{"compound": "HfTaNbZrO8", "space_group": "Cmm2", "system": "+3% uniaxial strain along [100], other dimensions held", "method": "DFT (PBE)", "remark": "doubtful", "density of states within about 0.4 eV of the Fermi energy [states/eV per atom]": 0.513}
{"compound": "Ba2LaCu3O7", "space_group": "Pmmm", "method": "r2SCAN meta-GGA", "remark": "doubtful", "density of states within about 0.4 eV of the Fermi energy [states/eV per atom]": 0.281}
{"compound": "Mg10Al3Tl", "space_group": "Cm", "method": "DFT (PBE)", "density of states within about 0.4 eV of the Fermi energy [states/eV per atom]": 0.380}
{"compound": "Sr10Ge3Si3", "space_group": "F222", "method": "DFT (PBE)", "remark": "doubtful", "density of states within about 0.4 eV of the Fermi energy [states/eV per atom]": 0.441}
{"compound": "CuCr2S2Te2", "space_group": "Cm", "system": "-2.25% biaxial strain in the (100) plane", "method": "r2SCAN meta-GGA", "density of states within about 0.4 eV of the Fermi energy [states/eV per atom]": 0.267, "spin polarisation in the vicinity of the Fermi level [%]": 40.17, "largest local magnetic moment (spin contribution) [μB]": 3.020}
{"compound": "HfTi3Si4", "space_group": "Pmma", "method": "r2SCAN meta-GGA", "density of states within about 0.4 eV of the Fermi energy [states/eV per atom]": 0.502}
{"compound": "TiMoN2", "space_group": "P3m1", "method": "AM05", "density of states within about 0.4 eV of the Fermi energy [states/eV per atom]": 0.398}
{"compound": "RhCo2", "space_group": "P-6m2", "system": "+2% strain along [0001], no Poisson relaxation", "method": "DFT (PBE)", "density of states within about 0.4 eV of the Fermi energy [states/eV per atom]": 1.131, "spin polarisation in the vicinity of the Fermi level [%]": -34.98, "largest local magnetic moment (spin contribution) [μB]": 1.954, "uniaxial normal stress (compression negative) [GPa]": 7.362}